DFT results

formula & space group & system & method & density of states within about 0.4 eV of the Fermi level [states/eV per atom] \\
\hline
2H-NbS$_2$ & P6$_3$/mmc & - & r²SCAN+rVV10+SOC & 0.686 \\
Zr10Mo10B2C13 & P-1 & close pair & LDA & 0.452 \\